Simulation summary

UReB₃ (uranium rhenium boride) (P6₃/mmc, #194) / DFT-r2SCAN / plasma frequency: 2.19 eV / rms Fermi velocity: 2.09 ×10⁵ m/s / resistivity times mean free path: 26.7 ×10⁻¹⁶ Ω m² / lowest plasma frequency: 1.81 eV / highest plasma frequency: 2.81 eV / resistivity times mean free path along best axis: 18.5 ×10⁻¹⁶ Ω m²
SrPt₆Au₆ intermetallic (Immm, #71) / DFT-r2SCAN / plasma frequency: 4.36 eV / rms Fermi velocity: 5.04 ×10⁵ m/s / resistivity times mean free path: 14.1 ×10⁻¹⁶ Ω m² / lowest plasma frequency: 4.14 eV / highest plasma frequency: 4.52 eV / resistivity times mean free path along best axis: 13.2 ×10⁻¹⁶ Ω m²
PtPb₂ intermetallic (I4/mcm, #140) / DFT-r2SCAN / plasma frequency: 5.26 eV / rms Fermi velocity: 7.38 ×10⁵ m/s / resistivity times mean free path: 13.9 ×10⁻¹⁶ Ω m² / lowest plasma frequency: 4.27 eV / highest plasma frequency: 5.69 eV / resistivity times mean free path along best axis: 12.1 ×10⁻¹⁶ Ω m²
BiSc6O12 (R-3) / DFT-r2SCAN / plasma frequency: 0.91 eV / rms Fermi velocity: 1.00 ×10⁵ m/s / resistivity times mean free path: 66.2 ×10⁻¹⁶ Ω m² / lowest plasma frequency: 0.77 eV / highest plasma frequency: 0.97 eV / resistivity times mean free path along best axis: 58.2 ×10⁻¹⁶ Ω m²
Pt8Cu2Sn (C2/m) / DFT-r2SCAN / plasma frequency: 3.37 eV / rms Fermi velocity: 2.90 ×10⁵ m/s / resistivity times mean free path: 15.7 ×10⁻¹⁶ Ω m² / lowest plasma frequency: 3.21 eV / highest plasma frequency: 3.66 eV / resistivity times mean free path along best axis: 14.7 ×10⁻¹⁶ Ω m²
MoZnSn₄ intermetallic (I4/mcm, #140) / DFT-r2SCAN / plasma frequency: 2.88 eV / rms Fermi velocity: 3.35 ×10⁵ m/s / resistivity times mean free path: 21.5 ×10⁻¹⁶ Ω m² / lowest plasma frequency: 2.60 eV / highest plasma frequency: 3.37 eV / resistivity times mean free path along best axis: 15.8 ×10⁻¹⁶ Ω m²
Fe₅Ni₄Cu intermetallic (P-1, #2) / DFT-r2SCAN / plasma frequency: 5.78 eV / rms Fermi velocity: 4.85 ×10⁵ m/s / resistivity times mean free path: 11.2 ×10⁻¹⁶ Ω m² / lowest plasma frequency: 5.57 eV / highest plasma frequency: 5.93 eV / resistivity times mean free path along best axis: 10.5 ×10⁻¹⁶ Ω m²
Ca₃Pd₂Au₂ intermetallic (C2/m, #12) / DFT-r2SCAN / plasma frequency: 4.66 eV / rms Fermi velocity: 6.97 ×10⁵ m/s / resistivity times mean free path: 16.7 ×10⁻¹⁶ Ω m² / lowest plasma frequency: 4.11 eV / highest plasma frequency: 5.09 eV / resistivity times mean free path along best axis: 14.2 ×10⁻¹⁶ Ω m²